Simulation summary

| crystal | symmetry | case | method | remark | surface formation energy [J m-2] |
|---|---|---|---|---|---|
| MnCo8 | I4/mmm | (100) surface | r²SCAN | - | 2.54 |
| defect chalcopyrite HgGa2S4(102) slab | I-4, #82 | - | r2SCAN+rVV10 | - | 0.66 |
| Ta5Ga3(213) slab | I4/mcm, #140 | - | r²SCAN | - | 2.40 |
| ZnNi9O10(10-3) slab | P-1, #2 | - | r2SCAN+U | - | 1.10 |
| Mn6ZnGaN2(100) slab | Fm-3m, #225 | - | r²SCAN | - | 1.30 |
| AgHgSbSe2(011) slab | P2_1/m, #11 | - | r2SCAN+rVV10 | perhaps lowered by a distortion | 0.28 |
| CrB-type VB(131) slab | - | - | r²SCAN | - | 3.92 |
| Ca2MnF6(01-12) slab | P-3m1, #164 | - | r2SCAN+U | - | 0.55 |
| La2TiN3(101) slab | Cmcm, #63 | - | r²SCAN | - | 0.87 |
| BaGdCuO2(BO3) | P4bm | (111) surface | r²SCAN | may be polar | 1.15 |
| ErMg3Ni8 | R3m | (10-17) surface, no spin | r²SCAN | - | 1.89 |
| Fe4Ti2O9(001) slab | P1, #1 | - | r²SCAN | - | 0.90 |
| HfCu4Si2 | P42/mnm | (111) surface | r²SCAN | - | 1.83 |
| P4O7Se(011) slab | P-1, #2 | - | r2SCAN+D4 | - | 0.18 |
| NaHoCl4(011) slab | P-1, #2 | - | r2SCAN+rVV10 | - | 0.26 |
| Sr3SnS4 | Pmmm | (010) surface | r²SCAN | - | 0.40 |
| CuAu-I-type MnPd(110) slab | - | - | r²SCAN | - | 1.76 |
| enargite-type Cu3PSe4(110) slab | - | - | r²SCAN | - | 0.20 |
| defect chalcopyrite HgGa2Se4(103) slab | I-4, #82 | - | r2SCAN+rVV10 | - | 0.59 |
| Ho3Fe2Ge4(20-1) slab | C2/m, #12 | - | r²SCAN | - | 1.22 |
| KSnS3 | P-1 | (010) surface | r2SCAN+rVV10 | - | 0.23 |
| Zr2Al3(101) slab | Fdd2, #43 | - | r²SCAN | - | 1.87 |
| weberite-type Na2Te2O7(001) slab | - | - | r²SCAN | may be polar | 1.12 |
| Ta3AlC(001) slab | Cmcm, #63 | - | r²SCAN | - | 2.56 |
| Hg4SiS6(001) slab | Cc, #9 | - | r²SCAN | - | 0.28 |
| ZrTa2C2(11-1) slab | C2/c, #15 | - | r²SCAN | - | 2.35 |
| Th3Sn2N2(001) slab | C2/m, #12 | - | r2SCAN+rVV10 | - | 1.06 |
| Cd5TeSe4(312) slab | I-4, #82 | - | r2SCAN+rVV10 | - | 0.45 |
| ZrNbSn | I4/mmm | (001) surface | r²SCAN | - | 1.26 |
| HfTiO4 | P21212 | (102) surface | r²SCAN | - | 1.21 |
| SrIr4B4(310) slab | P4_2/n, #86 | - | GGA-PBEsol | - | 1.78 |
| paracostibite (CoSbS) | - | (100) slab, NM calculation | r²SCAN | - | 1.08 |